Computed values

## V_O + 2H defect close to the orthorhombic Hf0.5Zr0.5O2(100)/amorphous Al2O3 interface, at a depth of 0.0 Å in amorphous Al2O3 from interface 1
HSE06 results
remark: one site in one model; the passivant doesn't stay bonded at the defect; a nearby site is lower; a lower state of another sort isn't counted; its depth differs with its charge; this method missed its lab check
trap level Et(+4/+2) referenced to EV of orthorhombic Hf0.5Zr0.5O2: 2.83 eV

## interstitial O near the interface of orthorhombic Hf0.5Zr0.5O2(100) on amorphous SiO2, 1.2 Å into the amorphous SiO2 from interface 1, bonded to 1 O + 1 Si at charge +2, bonded to 1 Hf + 1 Si at charge -2
TASK results
remark: one site in one model; a metastable level in HSE06; not converged with the cell's size; the same calculation in HSE06 missed its lab check
trap level Et(-1/-2) referenced to EV of orthorhombic Hf0.5Zr0.5O2: 1.75 eV